Computed values

formula & space group & system & observed & method & remark & surface energy [J/m2] \\
\hline
SiCO4 & Cc & (010) surface, 3.9 Å film & - & PBE+D3 & doubtful: it includes the strain energy of another functional's geometry & 0.53 \\
nickel (Ni) & Fm$\bar{3}$m & (1 1 0) surface, 7.3 Å slab & Ni (Fm-3m): mean surface energy = 2.3 J/m² & MACE-MPA-0 (machine-learned potential) & - & 3.20 \\
CdZnSeTe (11$\bar{2}$0) & P3m1 & 4.3 Å slab & - & PBEsol & - & 0.17 \\
MnP-type palladium monosilicide (0 0 1) & - & 9.1 Å slab & - & PBE & doubtful: it includes the strain energy of another functional's geometry & 1.58 \\